DFT results

According to r2SCAN, the (110) surface plane of pseudowollastonite-type NO2SiY [C2/c] (N termination above Si, from the bulk band edges) has an ionization energy of 6.02 eV.